Computed values

Compound; Symmetry; Case; Functional; Remark; Result
Sc4CSb2; I4/mmm; -; LDA; -; D(E) averaged from about 0.4 eV below to about 0.4 eV above EF 0.750 states/eV per atom
(100) orthorhombic Hg₃STe₂ surface; Imm2; thickness t = 4.5 Å; optPBE-vdW; -; calculated lowest direct bandgap 1.164 eV
Ba2CaBiO6; R-3; (11-20) surface, 9.2 Å film; HSE06; -; calculated E_gap 0.00 eV
orthorhombic La₂PtNi₄Sb₃; C222; -; HSE06; -; D(E) averaged from about 0.4 eV below to about 0.4 eV above EF 0.458 states/eV per atom
cubic Ti₃NbN₄; Pm3̄m; vanadium replacing Nb, sublattice concentration 1/4; r2SCAN-L; -; D(E) averaged from about 0.4 eV below to about 0.4 eV above EF 0.491 states/eV per atom
(010) orthorhombic CaAuIn₂ surface; Cmcm; thickness t = 10.8 Å; vdW-DF-cx; doubtful; D(E) averaged from about 0.2 eV below to about 0.2 eV above EF 0.359 states/eV per atom
(100) tetragonal Sc₅GeTe₄ surface; I4/m; thickness t = 4.6 Å; r2SCAN; -; work function Φ 3.53 eV
cubic copper(I) tetracyanoborate (CuBC₄N₄); P4̄3m; Pt replacing Cu (Pt_Cu), sublattice concentration 1/4; HSE06; -; ΔE_sub 2.43 eV
TiSnS3Se; Pm; -; LDA; doubtful: the gap is so narrow that the bands may be inverted; conduction-band effective mass 0.89 m₀
In3SnBi; C2/m; (110) surface, 8.3 Å film; HSE06; -; calculated E_gap 0.00 eV
tetragonal MgSc₂Pd₃; P4/mmm; -; HSE06; -; D(E) averaged from about 0.4 eV below to about 0.4 eV above EF 0.452 states/eV per atom
(100) tetragonal Pd₂Ni surface; I4/mmm; thickness t = 4.1 Å; optB88-vdW; -; "D(E) averaged from about 0.2 eV below to about 0.2 eV above EF 1.676 states/eV per atom; spin polarisation in the vicinity of the Fermi level -68.98 %; largest local spin magnetic moment μ_spin 1.035 Bohr magnetons"